When intermetallic RhCo [P3m1, No. 156] is calculated with r2SCAN meta-GGA, the net magnetization is 1.26 μB per atom.